Simulation summary

Compound; Symmetry; Functional; Softest optical mode frequency at q = 0 (negative if unstable) [cm^-1]
Cu₅AgCo; R3m; MACE-MPA-0 (machine-learned potential); 42.48